Crystal & Symmetry & Case & Theory & Remark & Result \\
\hline
In$_{2}$O$_{3}$ with an amorphous structure & - & O atom (bonded to 3 In at 2.07 to 2.11 Å) (the lower in coupling of 2 such), defect-free, melt-quenched sample 7 & LAK on r2SCAN geometries & such values missed their lab check; a learned potential made the glass & C_Q(¹⁷O) 4.29 MHz \\
reaction RuCp2(g) + CH3OH(g) → Ru(s) + 2 CpH(g) + HCHO(g) & - & - & RPBE//rev-vdW-DF2 & this method missed its lab check, putting depositions too far uphill & Δ$_{r}$G at 200 °C, p$_{i}$ = 1 bar for every gas 0.07 eV; Δ$_{r}$G at 300 °C, p$_{i}$ = 1 bar for every gas -0.12 eV \\
cubic MgO & Fm$\bar{3}$m, no. 225 & $\mathrm{Na_{Mg}}$–$\mathrm{H_{i}}$, S = 1/2 center, net charge -1, symmetry ~C3v & PBEsol on HSE06 geometries & this charge is never the stable one & total spin population on the H atoms 0.48 electrons; total spin population on the Mg atoms 0.05 electrons; total spin population on the Na atoms 0.00 electrons; total spin population on the O atoms 0.47 electrons \\
wurtzite ZnO & P6$_{3}$mc, no. 186 & $\mathrm{Na_{Zn}}$–$\mathrm{S_{O}}$, charge +3, C1 but nearly Cs symmetry, local vibrational mode: the 3rd highest of 6 found about its light atoms, mostly of atoms other than the defect's S, in a phonon gap & PBEsol at r2SCAN's lattice & its lab check passed, but had no case like this; further local modes may be missing & ν$_{harm}$ 332 cm^-1 \\
reaction Al(CH$_{3}$)$_{2}$Cl* → Al(CH$_{3}$)$_{2}$* + Cl* on Al-terminated RuAl(100) precovered with 3.1 (Cp) per nm² & - & A = 1.61 nm² & harmonic transition-state theory on RPBE//rev-vdW-DF2 & the barrier may be far too high, as the top wasn't joined to the reactant; no saddle, as the path falls straight to the products; may be too fast, as any rise to the separated fragments isn't counted & log10(k$_{f}$/s⁻¹) at 200 °C -6.7; log10(k$_{f}$/s⁻¹) at 300 °C -3.8; log10(k$_{f}$/s⁻¹) at 400 °C -1.8 \\
amorphous AlOF model & - & ligand transfer F* + GeCl4 → Cl* + GeFCl3, which hands Cl to a top Al atom (originally bonded to 4 F and 2 O), cell area 1.39 nm² & transition-state theory on ωB97M-V//r2SCAN+rVV10 & r2SCAN+rVV10 missed its lab check on barriers; one site of one small amorphous model; the starting site has a lower form & log10(rate/s⁻¹) per free site, from the gas at 1 Torr and 150 °C -4.4; log10(rate/s⁻¹) per free site, from the gas at 1 Torr and 250 °C -3.4; log10(rate/s⁻¹) per free site, from the gas at 1 Torr and 350 °C -2.8; log10 of the surface reaction rate constant in s⁻¹ at 150 °C, from the adsorbed state 0.8; log10 of the surface reaction rate constant in s⁻¹ at 250 °C, from the adsorbed state 2.9; log10 of the surface reaction rate constant in s⁻¹ at 350 °C, from the adsorbed state 4.3 \\
amorphous InGaZnO_x (In/Ga/Zn molar ratio 2/3/1) & - & O atom (neighbours Ga at 1.88 Å (which has 4 O), Zn at 2.09 Å (4 O), In at 2.21 Å (5 O), Ga at 2.23 Å (5 O); 2.1 Å from the defect) at an O vacancy (charge +2; the missing O was bonded to 1 In and 2 Ga; nearest metals In at 2.0 Å, Ga at 2.3 Å, Ga at 2.5 Å, Ga at 3.5 Å and Ga at 3.7 Å), spectral broadening 1 eV, measured ZnO peak used as the energy calibration standard & r2SCAN with a full core hole & such values missed their lab check; a learned potential made the glass; includes a lasting rearrangement of the glass & O K-edge XANES onset energy at σ = 0.25 Mb 532.43 eV; intensity-weighted mean energy of the O K-edge absorption (528–548 eV) 538.29 eV; oxygen K-edge absorption peak energy (1st of 2 peaks) 533.9 eV; O K-edge absorption peak energy (2nd of 2 peaks) 541.7 eV \\
wurtzite AlN & - & $\mathrm{Li_{Al}}$, charge -1, spin 1/2, about C3v symmetry, nucleus: N with 3 Al at 1.89 Å and 1 Li at 2.37 Å, with the most spin & HSE06 hybrid DFT & - & ¹⁴N A-tensor eigenvalue of smallest magnitude -12.2 MHz; principal component of A(¹⁴N) with the second-largest magnitude -12.2 MHz; principal ¹⁴N hyperfine coupling constant of largest magnitude 92.0 MHz; part of the ¹⁴N hyperfine constant a$_{iso}$ due to core-electron spin polarization -34.3 MHz \\